Calculated properties

3C-SiC (F-43m), Na on C's site, charge +2, 1 unpaired electron, Na relaxed off the site, no free-carrier scattering by HSE06 (partly with r²SCAN force constants) + T-matrix and Boltzmann transport (remark: the same calculation in r2SCAN missed its lab check on dopants that give free carriers; the defect's scattering is probably a little low; leaves out scattering by the defect's spin or reorientation; from a small supercell, whose images affect the defect strongly; rough, as an atom is too loosely held to be harmonic) -> phononic thermal conductivity at 300 K with 1 × 10¹⁷ defects per cubic centimeter 538 W/(m·K), lattice thermal conductivity at 300 K for a defect concentration of 1 × 10¹⁸ cm⁻³ 517 W/(m·K), lattice thermal conductivity at 300 K for a defect concentration of 1 × 10¹⁹ cm⁻³ 404 W/(m·K), phononic thermal conductivity at 300 K with 1 × 10²⁰ defects per cubic centimeter 183 W/(m·K)